crystal	case	theory	magnetic moment within the fragment of 1 Al and 1 Cl's atomic spheres (at 192.46 fs) [μB]	magnetic moment within the fragment of 1 Al and 1 Cl's atomic spheres (at 254.79 fs) [μB]	magnetic moment within the fragment of 1 Al and 1 Cl's atomic spheres (at 317.13 fs) [μB]	magnetic moment within the fragment of 1 Al and 1 Cl's atomic spheres (at 367.77 fs) [μB]	magnetic moment within the fragment of 1 Al and 1 Cl's atomic spheres (at 418.42 fs) [μB]	magnetic moment within the fragment of 1 Al and 1 Cl's atomic spheres (at 472.96 fs) [μB]
initially bare Al(111), then modified (added Cl: 10.9 per nm²)	recoil ejection of AlCl from the surface, kick along the outward normal to the group fragment of 1 Al and 1 Cl as a whole with ligands that it shared with its neighbours, which has 7 Al-Al and 1 Cl-Al bonds to the surface and whose Al lies 5.66 Å below the highest atom, 0.83 nm² cell at 0 K, one trajectory after a recoil of 3.125 eV	r2SCAN molecular dynamics	0.00	0.00	0.00	0.00	0.00	0.00